Calculated properties

a-InGaO (In:Ga = 1:5), Ga atom (bonded to 4 O; 3.24 Å from the defect) at an O vacancy with two H 4.0 and 5.8 Å away (charge +2; as one H on metal and a hydroxyl; the missing O was bonded to 3 Ga; the metals nearest to the vacant site are Ga at 2.1 Å, Ga at 2.2 Å, Ga at 2.6 Å, Ga at 2.8 Å and Ga at 3.0 Å) by HSE06 on r²SCAN geometries (remark: such values missed their lab check; a learned potential made the glass; includes a lasting rearrangement of the glass) -> C_Q(⁷¹Ga) -14.1 MHz
Ga$_2$O$_3$ in the amorphous state, Ga atom (bonded to 4 O; 3.77 Å from the defect) at interstitial H (charge -1; as a hydroxyl; nearest metals Ga at 2.4 Å, Ga at 2.4 Å, Ga at 2.5 Å, Ga at 3.0 Å and Ga at 3.2 Å) by LAK on r²SCAN geometries (remark: such values missed their lab check; a learned potential made the glass; metals trap two of the electrons; the sign means little, as η is near 1) -> C_Q(⁷¹Ga) -9.5 MHz